Computed values

| Compound | System | Functional | Remark | C_Q (e²qQ/h) of ¹⁷O [MHz] | η (EFG) |
|---|---|---|---|---|---|
| reduced-density amorphous InGaZnO4 (ρ = 5.24 g cm⁻³) | O atom (bonded to 3 In; 3.98 Å from the defect) at interstitial H (charge +1; as a hydroxyl; nearest metals Zn at 2.6 Å, Zn at 2.6 Å, In at 2.8 Å, In at 2.9 Å and Ga at 3.2 Å) | DFT (r2SCAN) | such values missed their lab check; a learned potential made the glass | 5.83 | 0.12 |